First-principles data

A gallium atom occupying a silicon lattice site neighboring a carbon vacancy defect (GaSi–VC) in 4H-silicon carbide (4H polytype, charge 0, spin 1/2, on the hexagonal site of Si and the quasi-cubic site of C, about Cs symmetry, nucleus: Si with 3 C at 1.87 to 1.91 Å, 3.19 Å from the atom with the most spin, mean of 2 alike) was studied in PBEsol on HSE06 geometries (remark: the isotropic part lacks core polarization), where its Fermi-contact hyperfine coupling a for silicon-29 equals -88.2 MHz and its anisotropic HF interaction constant b for ²⁹Si (defined by A∥ = a + 2b) equals -8.25 MHz.